{"compound": "CdMgSSe", "space_group": "Pmm2", "system": "biaxial ε_∥ = +1.6%, (010) plane", "method": "GGA-PBEsol", "strain energy [meV/atom]": 3.119, "mean biaxial stress (tension positive) [GPa]": 1.331}
{"compound": "Br2Cs5F2H", "space_group": "C2/m", "method": "r²SCAN", "E_form [eV per atom]": -1.99}